Computed values

GGA-PBEsol run on W_2 cluster on TiN(111) with O at 100% of the next-layer N sites, no chemical reaction with the support (remark: the same calculation in r2SCAN+rVV10 missed its lab check; rests on an intact structure that is metastable against reacting with the surface; an idealized termination) finished: energy of the heaped or upright form less the flat-lying form = 0.77 eV
HSE06 on r²SCAN geometries run on amorphous indium gallium zinc oxide with an atomic ratio of In:Ga:Zn = 1:2:1, In atom (neighbours O at 2.16, 2.29, 2.32, 2.39 and 2.52 Å; nearest metal Ga at 3.06 Å; 2.62 Å from the defect) with the most spin in its sphere at an O vacancy (charge +1; the missing O was bonded to 1 In, 1 Ga and 1 Zn; nearest metals Ga at 1.9 Å, Zn at 2.0 Å, In at 2.6 Å, In at 3.1 Å and Ga at 3.4 Å) (remark: a learned potential made the glass; this form is never the stable one in HSE06) finished: local s spin magnetization inside the PAW sphere = 0.259 electrons, p-electron spin moment of the atom within its PAW sphere = 0.063 electrons, d contribution to the atomic spin moment inside the PAW sphere = 0.002 electrons
r²SCAN on r²SCAN+rVV10 geometries run on 180° domain boundary on (10-10) in wurtzite Ga0.750La0.250N, zigzag-type IDB*, one random solid-solution snapshot, N = 216 sites (remark: not checked against measurements; the walls aren't all flat) finished: areal energy density of the domain wall = 95 mJ/m², mean domain-wall motion barrier (rigid planar wall, one step) = 401 mJ/m²
transition-state theory on optB88-vdW//r²SCAN+rVV10 (no better than guessing on published processes) run on bare Mo(110) vs. a-Ta2O5 (4.7 OH/nm²), initial uptake of MoO2Cl2 after the inhibitor butylphosphonic acid (100 Pa; a full layer wherever it stays), gas-phase precursor at a pressure of 10 Pa (remark: r2SCAN+rVV10 missed its lab check on sticking probabilities; first steps on ideal surfaces, not a film's selectivity; one patch of a glass that a learned potential made; the slab has a lower form; this approach missed its lab check on selectivity) finished: log10[uptake rate on Mo(110) / uptake rate on Ta2O5] at 250 °C = -17.7
rev-vdW-DF2 run on elementary step CH2N* → CH2* + N* at the Ni/Si-terminated (111) surface of NiSi finished: TS C···N distance (bond cleavage) = 2.49 Å, abs(ν_imag) at the TS, rigid slab = 247 cm-1, net Bader charge on the adsorbate in the activated complex = -2.47 e, ZPVE correction to the forward barrier height = -0.12 eV
HSE06 on r²SCAN geometries run on amorphous indium gallium zinc oxide with an atomic ratio of In:Ga:Zn = 3:2:1, O atom (bonded to 2 In, 1 Ga and 1 Zn at 1.87 to 2.22 Å), defect-free, melt-quenched sample 2 (remark: such values missed their lab check; a learned potential made the glass) finished: ¹⁷O quadrupolar coupling constant C_Q = -1.41 MHz
RPBE ΔSCF on r²SCAN+rVV10 geometries run on bare Ru(0001), O atom (bonded to H and C, and to Ru of the surface) of intact adsorbed BuOH, coverage 0.99 per nm² (remark: not checked against measurements) finished: core-level O 1s binding-energy shift (relative to O bonded to H and C in gaseous BuOH, after adding the adsorbate-free surface's work function) = -0.82 eV
r²SCAN run on Si dangling bond back-bonded to two Si and one O near the interface of the HfO2/SiO2/Si(001) stack, 0.6 Å into the Si from interface 1, the upper (001) face of Si against SiO2, total charge 0, reaction: Si• + H2S → Si-SH + H (remark: one path at one site in one model; the released atom ends up bonded, not free; more than one step, with one saddle converged; not checked against measurements) finished: forward energy barrier = 0.27 eV, activation energy for the reverse reaction, Ea,r = 1.32 eV
r²SCAN run on amorphous In-Ga oxide (In:Ga = 3:1), In atom (bonded to 6 O; 2.65 Å from the defect) at interstitial H (charge -1; as a hydroxyl; nearest metals In at 2.6 Å, Ga at 2.8 Å, Ga at 2.8 Å, In at 2.9 Å and Ga at 3.0 Å) (remark: such values missed their lab check, which had only other elements; a learned potential made the glass; it may ionize in a larger cell; metals trap two of the electrons, and in HSE06 such forms are almost never as stable as charge +1; the sign means little, as η is near 1) finished: ¹¹⁵In C_Q = -101 MHz, asymmetry ηQ of the quadrupole coupling tensor = 0.96
harmonic transition-state theory on RPBE//rev-vdW-DF2 run on O atom transfer from adsorbed HCHO to the Al-terminated Al3Ti(110) surface, leaving CH2* finished: decadic logarithm of the forward rate coefficient in s⁻¹ at 200 °C = 8.7, decadic logarithm of the forward rate coefficient in s⁻¹ at 300 °C = 9.6, decadic logarithm of the forward rate coefficient in s⁻¹ at 400 °C = 10.1, log10 of the reverse rate constant in s⁻¹ at 300 °C, per site at unit coverages = -6.1, log10 of the probability of reaction per surface impingement from the gas at 300 °C = -1.3
DD-PBE0 on HSE06 geometries run on wurtzite GaN, fluorine in an interstitial position, charge 0, spin 1/2, about Cs symmetry, nucleus: Ga with 4 N at 1.93 to 1.95 Å, 4.1 Å from the atom with the most spin, mean of 2 alike (remark: this charge is never the stable one; the sign means little, as η is near 1) finished: CQ(⁶⁹Ga) = -1.39 MHz
optB88-vdW//r²SCAN+rVV10 run on bare tungsten(110), reaction SiH(NMe2)3 → Si(NMe2)3* + H* (SiH(NMe2)3 = tris(dimethylamino)silane) at a full inhibitor layer of (dimethylamino)trimethylsilane (bound by SiMe3(NMe2) → SiC5H14N* + ½ H2; 2.0 per nm²), 1.48 nm² of surface per supercell (remark: not checked against measurements; from a constrained structure, not a true saddle) finished: TS energy relative to separated reactants = 0.99 eV, activation energy Ea referenced to the adsorbed state = 1.85 eV
LC-ωPBE-D3(BJ)/SMD//B3LYP-D4 run on Si-O scission by HF(aq) in Si(OH)3-OZr(OH)3 (Zr silicate cluster), microsolvated by 3 extra waters, 1 mol/L etchant, associative route (remark: this method missed its lab check; includes the metal's uptake of water; the metal may hold too few waters; forms with a further bridge, which can be much lower, were left out) finished: Gibbs free energy of the reactant complex relative to the separated reactants at 25 °C = -50.4 kJ mol⁻¹, Gibbs energy of activation for TS1 measured from the separated reactants (Si-F formation and H transfer, 25 °C) = 16.9 kJ mol⁻¹, ΔG of the adduct intermediate with respect to the separate reactants at 25 °C = -26.1 kJ mol⁻¹, free energy of the second transition state (Si–O bond breaking) relative to the isolated reactants at 25 °C = -2.2 kJ mol⁻¹, ΔG(separated reactants → product complex) at 25 °C = -22.2 kJ mol⁻¹
PBE0-D3(BJ)//ωB97X-D3(BJ) run on gas-phase dissociative electron attachment e⁻ + BMeCl2 → BCl2 + CH3⁻ (remark: not checked against measurements) finished: thermochemical reaction threshold ΔE(0 K) = 4.48 eV
r²SCAN on r²SCAN+rVV10 geometries run on slab model of the antipolar orthorhombic Pbca ZrO2 (011) surface (free-standing, 12 cation layers), clean slab, indexed to a 10.1 × 5.3 × 5.1 Å bulk cell (remark: not checked against measurements) finished: E_surf (mean of both faces) = 1.7 J m-2, excess energy over the monoclinic bulk crystal (space group P21/c) = 367.2 meV per cation, ΔE_bulk of the parent phase relative to the m-phase (P21/c) = 39.8 meV per cation, absolute value of the vacuum-level discontinuity across the film = 0.01 eV
ωB97X-D3(BJ) run on the transition state of the gas-phase oxidative addition Pt(acac)2 + NH3 → PtH(acac)2(NH2), singlet path; acac: acetylacetonate finished: N-H distance (breaking bond) = 1.47 Å, Mayer bond order of the breaking N–H bond = 0.27, Pt-N distance (forming bond) = 2.01 Å, Mayer bond order between the bond-forming Pt and N atoms = 0.85, Pt-H distance (forming bond) = 1.58 Å, Mayer bond order between the bond-forming Pt and H atoms = 0.70